First-principles data

Crystal, Space group, System, Theory, Remark, Result
aqueous-phase Si–N bond cleavage by H2O in the silicon nitride model cluster Si(OH)3-NHSi(NH2)3, -, "associative mechanism, in pure water, 3 extra water molecules treated explicitly", ωB97M-V/SMD//B3LYP-D4, this method missed its lab check; ωB97M-V's Si-N barriers are far below those from measured etch rates, "Gibbs energy barrier at 25 °C (largest rise from the reactants or any minimum reached first) 79.1 kJ/mol; log10 of the Eyring rate per bond in s⁻¹ (25 °C, in pure water) -1.1"
Al8SbAs7, F-43m, "Be on Al's site, an ordered alloy, on the 16e site with 3 As + 1 Sb neighbours at a mean 2.49 Å", r2SCAN with HSE06 band edges + a hydrogenic model with r2SCAN's band mass, this method missed its lab check, transition level above valence band (0/-1) 0.08 eV; transition level below conduction band (0/-1) 1.57 eV
amorphous gallium-zinc oxide (5:1 Ga:Zn), -, "O atom (bonded to 3 Ga at 1.87 to 1.95 Å), melt-quench model no. 5, without defects", HSE06 on r2SCAN geometries, such values missed their lab check; a learned potential made the glass, quadrupole coupling C_Q of ¹⁷O 5.88 MHz
N on O's site in amorphous In-Ga oxide (In:Ga = 1:5), -, "at an O site originally bonded to Ga at 1.86 Å, Ga at 1.89 Å, In at 2.08 Å, Fermi level at the conduction band minimum, against ½N2 and ½O2", HISS, "a learned potential made the glass; not checked against measurements, and a related check on crystals missed; one site in one model", formation energy (charge -1) 3.31 eV
amorphous gallium-zinc oxide (1:1 Ga:Zn), -, "O atom (bonded to 2 Ga and 1 Zn; 3.19 Å from the defect) at interstitial H (charge -1; as H on metal; nearest metals Zn at 1.6 Å, Ga at 2.1 Å, Ga at 2.4 Å, Zn at 3.0 Å and Zn at 3.1 Å)", r²SCAN, "such values missed their lab check; a learned potential made the glass; usually not the lowest form at this charge; the sign means little, as η is near 1", quadrupole coupling C_Q of ¹⁷O -4.12 MHz; field-gradient asymmetry η 1
reaction NiCp(NO)* → Ni(cyclo[CCHCHCHCH])(NO)* + H* on Ni/Si-terminated NiSi(111) precovered with 7.8 Ni per nm², -, slab area 1.16 × 10⁻¹⁴ cm² per cell, optB88-vdW//rev-vdW-DF2, the same calculation in rev-vdW-DF2 missed its lab check on clean surfaces' barriers; it binds differently on the clean surface, "energy of the transition state less that on the clean surface, both relative to the gas -1.28 eV"
amorphous TiSi2O6, -, "reaction Si-O + H2O → Si-OH + H-O of one molecule with one Si-O bond, at one 1.61 Å bond picked for a low transition state, with the attacked Si bonded to 4 O, and the leaving O to 1 Si and 2 Ti at angles of 111° and 138° to the bond", PBE0-D3(BJ) on r2SCAN+rVV10 geometries, the same calculation in r2SCAN+rVV10 missed its lab check on reaction energies; a learned potential made the glass; other bonds change too; the search is unsure in glasses with a metal; the attacked bond doesn't fully break; counted from a lower form of the glass, "reaction energy (from the free gas and the empty glass, negative if favourable) -0.32 eV"
silicon carbide (SiC), P6_3mc, "N_C at the Si-core 90° Shockley partial in the basal plane, 4H polytype, Burgers vector 1/3⟨1-100⟩, line along ⟨11-20⟩, glide plane (0001), core structure: glide set, with the single-period reconstruction, one defect per 12.3 Å of line", HSE06 on r2SCAN geometries, "the same calculation in r2SCAN missed its lab check in Si; the clean core has a lower form, which was corrected for", "binding energy to the dislocation (positive if they attract, Fermi level 0.76 eV above the valence band) 0.25 eV; binding energy to the dislocation (positive if they attract, Fermi level 2.61 eV above the valence band) 0.76 eV"